Q: What does r2SCAN give for interstitial He in FePtP6 (space group C2/m) (remark: in a cell of 16 atoms)?
A: The binding energy Eb of one inserted He atom is -0.17 eV and the ΔV_rel(He_i) is 0.6 Å³.

Q: What does r2SCAN give for a helium interstitial in NaMgPd3Pt3AlSi3 (space group Cm) (remark: in a cell of 12 atoms)?
A: The binding energy Eb of one inserted He atom is -0.67 eV and the ΔV_rel(He_i) is 2.5 Å³.

Task: estimate the r2SCAN result for a helium interstitial in Ca3CrN3 (space group Cmcm) (remark: in a cell of 14 atoms).
Answer: binding energy Eb of one inserted He atom -1.08 eV and ΔV_rel(He_i) 4.8 Å³

Task: estimate the r2SCAN result for interstitial He in Y3Pd8Si8 (space group P4/mmm) (remark: in a cell of 19 atoms).
Answer: binding energy Eb of one inserted He atom -0.32 eV and ΔV_rel(He_i) 1.4 Å³